Computed values

| crystal | symmetry | system | theory | result |
|---|---|---|---|---|
| ZrSiO4 | I-4m2 | (100) surface, 3.7 Å film | HSE06@PBE | electron affinity (EA) 2.99 eV |
| Ge<sub>5</sub>SiP<sub>6</sub> | Cm | - | PBE+D3 | theoretical E<sub>g</sub> 0.28 eV |